CuPdHf in P4/nmm, #129 by AM05 → density of states N(E) averaged over approximately EF ± 0.4 eV 0.349 states/eV per atom
Cu3CaGe4O12 in Im-3, #204 by LDA → magnetic moment per atom 0.15 μ_B/atom
AlPt2MgBa(100) surface in I-4m2, #119, 6.4 Å slab by LDA (remark: doubtful: it includes the strain energy of another functional's geometry) → surface energy γ 1.27 J/m2
ZnCu2IrSc4(10-10) surface in R-3m, #166, 5.3 Å slab by r²SCAN → surface energy γ 1.62 J/m2
LaAuCuGa2 in P4/nmm by GGA-PBEsol → minimum optical phonon frequency ω_min at the Γ point (imaginary modes negative) 61.00 cm^-1
CmCd3O4 in Pm-3m, #221 by GGA-PBEsol → incompressibility 137 GPa
ordered Si3.5Ge1.5C2 in R3, #146 by GGA-PBEsol → incompressibility 135 GPa
Hf3Ca2O8 in C2/m, #12 by OFR2 (remark: doubtful: it includes the strain energy of another functional's geometry) → E_form -3.50 eV atom⁻¹
K2H6PbO6 in R-3, #148, selenium-on-oxygen substitution, 1 in every 24 substituted by MACE-MPA-0+D3(BJ) (machine-learned potential) → substitution energy E_sub 2.94 eV
BiTl2ScSe4 in P2/m, #10, neutral bismuth on the thallium site (site 1 of 2), 32-atom supercell, elemental reference states by r²SCAN → formation enthalpy 2.03 eV
SnNbS3Se in P3m1, #156, nitrogen-on-sulfur substitution (site 6 of 6), 1 in every 18 substituted by r2SCAN+D3(BJ)+SOC → density of states N(E) averaged over approximately EF ± 0.4 eV 0.335 states/eV per atom
ordered In0.25Al0.75As in Pmm2, #25 by r²SCAN → volume 24.1 Å³/atom
ordered ZnSe0.5Te0.5 in Pmm2, #25, neutral tellurium on the zinc site (next to 4 Te), 24 atoms/cell by LDA → net spin magnetic moment per cell 0.002 Bohr magnetons, largest atomic spin magnetic moment 0.000 Bohr magnetons
InAuZr(11-20) surface in P63mc, #186, 6.9 Å slab by LDA → density of states N(E) averaged over approximately EF ± 0.2 eV 0.981 states/eV per atom
pyrite-type GeN2 in Pa-3, #205, ruthenium-on-germanium substitution, 1 in every 16 substituted by mBJ → theoretical widest gap in the density of states around EF 2.682 eV, theoretical gap between the highest occupied and lowest unoccupied levels 0.468 eV
Cu3FrS2 in P-3m1, #164, neutral interstitial lithium atom, 36-atom supercell, elemental reference states by r²SCAN → formation enthalpy 0.54 eV
Mo7Nb in P4/mmm, #123, tungsten-on-niobium substitution, 1 in every 4 substituted by r²SCAN → a 4.473 Å, c lattice constant 6.329 Å, ⟨d⟩ from the doped site to its 8 NNs 2.731 Å, relative change in volume per atom -0.292 %
rock-salt InAs in Fm-3m, #225 by SCAN → density of states N(E) averaged over approximately EF ± 0.4 eV 0.541 states/eV per atom
In2Sc6N(111) surface in Fm-3m, #225, 15.4 Å slab by PET-MAD-S 1.6 (machine-learned potential) → surface energy γ 1.31 J/m2
InPd6Cr in P4/mmm, #123 by HSE06 → density of states N(E) averaged over approximately EF ± 0.4 eV 0.530 states/eV per atom, largest atomic spin magnetic moment 3.530 Bohr magnetons
La2YSb2 in P4/mbm, Ga substituting for Sb, 1 in 16 by r2SCAN+SOC → density of states N(E) averaged over approximately EF ± 0.4 eV 0.787 states/eV per atom
ReVMo2Te8 in Pmm2, #25, bromine-on-tellurium substitution (next to 2 Mo and 1 Re), x_Br = 6.25% by r2SCAN+rVV10 → density of states N(E) averaged over approximately EF ± 0.4 eV 0.321 states/eV per atom, spin polarization near the Fermi level -23.82 %, net spin magnetic moment per cell 2.425 Bohr magnetons, largest atomic spin magnetic moment 1.262 Bohr magnetons
CsNiI3 in P63/mmc, (10-10) surface, 6.8 Å film by r²SCAN (remark: not the ground state) → surface energy γ 0.09 J/m2
Zr2FePd in P4/mmm, (110) surface, 4.5 Å film by PET-OMat-S (machine-learned potential) → surface energy γ 1.30 J/m2
Ti4HfC2N3 in R3m, #160, phosphorus-on-carbon substitution (next to 6 Ti), 1 in every 8 substituted by r²SCAN → substitution energy E_sub 1.73 eV
Sr3Si5 in P31m, #157, tin-on-silicon substitution (8-fold site), 1 in every 15 substituted by GGA-PBEsol → density of states N(E) averaged over approximately EF ± 0.4 eV 0.333 states/eV per atom
ScLa3O in Pm-3m, #221, neutral interstitial hydrogen atom, 35 atoms/cell by r2SCAN+SOC → density of states N(E) averaged over approximately EF ± 0.4 eV 0.916 states/eV per atom
Mo2Re2S7Se in Pm, neutral S vacancy (site 1 of 7), 24-atom cell by BEEF-vdW → density of states N(E) averaged over approximately EF ± 0.4 eV 0.383 states/eV per atom
VMoN2 in Pmm2 by N12 → density of states N(E) averaged over approximately EF ± 0.4 eV 0.491 states/eV per atom
NbAlO4(010) surface in P21212, #18, 4.9 Å slab by HSE06 → avg. NN distance rNN 1.823 Å, height difference between the highest and lowest nuclei in the film 4.077 Å, shortest interatomic contact 1.813 Å
Al9Ru2Y3 in Immm, #71, gallium-on-aluminum substitution (8-fold site), 1 in every 18 substituted by rev-vdW-DF2 → density of states N(E) averaged over approximately EF ± 0.4 eV 0.414 states/eV per atom
1T-NbS2, selenium-on-sulfur substitution, x_Se = 2.78% by r2SCAN+D3(BJ) → density of states N(E) averaged over approximately EF ± 0.4 eV 0.488 states/eV per atom